When Gd₄VO₄Se₃ in P2/m is calculated with HSE06, the calculated bandgap energy is 2.2 eV.
When Ba₂SiO₄ in P6₃ is calculated with r²SCAN, the calculated bandgap energy is 5.1 eV.
We ran HSE06 on Cs₂BeI₄ in C2/m and found that its calculated bandgap energy is 4.6 eV.
When ScHf₅O₁₁(OH) in P2₁/c is calculated with HSE06, the calculated bandgap energy is 5.5 eV.